| formula | system | functional | effective number of nearest neighbors of H | average bond length lav of H [angstrom] |
|---|---|---|---|---|
| ZrO2 (polar orthorhombic, No. 29) doped with Al on 6.25% of cation sites and H on 3.12% of anion sites | fully relaxed Zr30Al2O62H2 supercell, one special quasi-random structure | r2SCAN+rVV10 | 2.9 | 2.049 |